WP2 (C2/m) / SG4 / energy of formation: -0.5 eV per atom